Computed values

Formula & Space group & Theory & Result \\
\hline
BiMnSbO6 & P-31c & r²SCAN+U & sizes of spin moments (with spin-orbit coupling, Mn) 2.63 μB \\
SrPuCl4 & C2/c & r²SCAN+rVV10 & sizes of spin moments (with spin-orbit coupling, Pu) 5.21 μB; net spin moment (with spin-orbit coupling) 5.88 μB per formula unit \\
WO(PO$_{4}$) & P2$_{1}$2$_{1}$2$_{1}$, no. 19 & r²SCAN+U & sizes of spin moments (with spin-orbit coupling, W) 0.39 μB; net spin moment (with spin-orbit coupling) 0.97 μB per formula unit \\
MoICl$_{3}$ & Cc, no. 9 & r²SCAN+U+rVV10 & sizes of spin moments (with spin-orbit coupling, Mo) 1.89 μB; sizes of spin moments (with spin-orbit coupling, I) 0.38 μB; net spin moment (with spin-orbit coupling) 2.05 μB per formula unit \\
Rb$_{3}$Pb$_{2}$CuCl$_{9}$ & P-3m1, no. 164 & r²SCAN+rVV10 & sizes of spin moments (with spin-orbit coupling, Cu) 0.43 μB \\
Th2PuO6 & P-3m1 & r²SCAN & sizes of spin moments (with spin-orbit coupling, Pu) 3.48 μB \\
K$_{2}$AcUSe$_{4}$ & P2/m, no. 10 & r²SCAN+rVV10 & sizes of spin moments (with spin-orbit coupling, U) 2.57 μB; net spin moment (with spin-orbit coupling) 2.89 μB per formula unit \\
LiBaHgF6 & P312 & r²SCAN & sizes of spin moments (with spin-orbit coupling, Hg) 0.30 μB; net spin moment (with spin-orbit coupling) 0.97 μB per formula unit \\
SrRhTeO$_{6}$ & P312, no. 149 & r²SCAN & sizes of spin moments (with spin-orbit coupling, Rh) 0.51 μB; net spin moment (with spin-orbit coupling) 0.99 μB per formula unit \\
Ti$_{2}$TaNb & Cmcm, no. 63 & r²SCAN & sizes of spin moments (with spin-orbit coupling, Ti) 0.78 μB; net spin moment (with spin-orbit coupling) 2.12 μB per formula unit \\
CsCuAmSe$_{3}$ & Cmcm, no. 63 & r²SCAN+rVV10 & sizes of spin moments (with spin-orbit coupling, Cu) 0.21 μB; sizes of spin moments (with spin-orbit coupling, Am) 5.51 μB; sizes of spin moments (with spin-orbit coupling, Se) 0.16 μB \\
Y2AgSn & P21/m & r²SCAN & sizes of spin moments (with spin-orbit coupling, Y) 0.16 μB; net spin moment (with spin-orbit coupling) 0.85 μB per formula unit \\
Ba3CrNp2O9 & Cm & r²SCAN+U & sizes of spin moments (with spin-orbit coupling, Cr) 2.43 μB \\
Mg$_{2}$NiAuN & P4/mmm, no. 123 & r²SCAN & sizes of spin moments (with spin-orbit coupling, Ni) 0.50 μB; sizes of spin moments (with spin-orbit coupling, N) 0.19 μB \\
KCrTeO6 & P312 & r²SCAN & sizes of spin moments (with spin-orbit coupling, Cr) 0.94 μB \\
Cr$_{3}$TeO$_{8}$ & P6$_{3}$mc, no. 186 & r²SCAN+U & sizes of spin moments (with spin-orbit coupling, Cr) 2.21 μB; net spin moment (with spin-orbit coupling) 8.00 μB per formula unit \\
Cs2RhNp2Se6 & P-1 & r²SCAN+rVV10 & sizes of spin moments (with spin-orbit coupling, Np) 3.23 μB; net spin moment (with spin-orbit coupling) 6.75 μB per formula unit \\
SrAm$_{2}$(PO$_{4}$)$_{2}$ & R-3m, no. 166 & r²SCAN & sizes of spin moments (with spin-orbit coupling, Am) 6.08 μB; net spin moment (with spin-orbit coupling) 13.73 μB per formula unit \\
W$_{2}$Co$_{3}$Rh$_{3}$ & P-6m2, no. 187 & r²SCAN & sizes of spin moments (with spin-orbit coupling, Rh) 0.14 μB \\
Ba$_{2}$MnAu$_{3}$Sb$_{4}$ & P-4m2, no. 115 & r²SCAN+rVV10 & sizes of spin moments (with spin-orbit coupling, Mn) 4.19 μB \\
Rb$_{4}$ThPu$_{3}$Se$_{8}$ & R-3m, no. 166 & r²SCAN+rVV10 & sizes of spin moments (with spin-orbit coupling, Pu) 4.86 μB; net spin moment (with spin-orbit coupling) 15.55 μB per formula unit \\
Bi$_{2}$MnSnO$_{6}$ & R3, no. 146 & r²SCAN+U & sizes of spin moments (with spin-orbit coupling, Mn) 4.17 μB \\
RbLiPaS3 & P21/m & r²SCAN+rVV10 & sizes of spin moments (with spin-orbit coupling, Pa) 0.81 μB \\
CsRb$_{2}$PuF$_{6}$ & P2$_{1}$/c, no. 14 & r²SCAN+U & sizes of spin moments (with spin-orbit coupling, Pu) 4.22 μB; net spin moment (with spin-orbit coupling) 4.86 μB per formula unit \\
MnAu$_{12}$Al$_{6}$ & R-3, no. 148 & r²SCAN & sizes of spin moments (with spin-orbit coupling, Mn) 4.35 μB; net spin moment (with spin-orbit coupling) 4.52 μB per formula unit \\
RbPbNpCl6 & P-31c & r²SCAN+rVV10 & sizes of spin moments (with spin-orbit coupling, Np) 3.55 μB; net spin moment (with spin-orbit coupling) 3.87 μB per formula unit \\
Hf$_{2}$MnNi$_{9}$ & P4/mmm, no. 123 & r²SCAN & sizes of spin moments (with spin-orbit coupling, Mn) 3.71 μB; net spin moment (with spin-orbit coupling) 5.69 μB per formula unit \\
Ba$_{4}$NpTa$_{3}$O$_{12}$ & Im-3m, no. 229 & r²SCAN+U & sizes of spin moments (with spin-orbit coupling, Np) 2.48 μB \\
AlAm$_{3}$O$_{6}$ & Cmc2$_{1}$, no. 36 & r²SCAN & sizes of spin moments (with spin-orbit coupling, Am) 5.19 μB; net spin moment (with spin-orbit coupling) 17.54 μB per formula unit \\
SrNi2Te3O8Cl2 & P21/c & r²SCAN+U+rVV10 & sizes of spin moments (with spin-orbit coupling, Ni) 1.69 μB \\
Yb2Sn2O7 & Fd-3m & r²SCAN & sizes of spin moments (with spin-orbit coupling, Yb) 0.83 μB; net spin moment (with spin-orbit coupling) 1.84 μB per formula unit \\
Cs$_{4}$PuF$_{10}$ & C2/m, no. 12 & r²SCAN+U & sizes of spin moments (with spin-orbit coupling, Pu) 2.63 μB; net spin moment (with spin-orbit coupling) 3.87 μB per formula unit \\